Computed values

hexagonal La2O9Si3 [P6_3/m] by r2SCAN+U ΔSCF, scaled to measurement -> position of the lowest-energy 4f-5d absorption band of trivalent cerium 3.28 eV, 5d-to-4f radiative transition energy of trivalent cerium 2.48 eV
monoclinic C2AS [P2_1] by r2SCAN+U ΔSCF, scaled to measurement -> position of the lowest-energy 4f-5d absorption band of trivalent cerium 3.45 eV, 5d-to-4f radiative transition energy of trivalent cerium 3.13 eV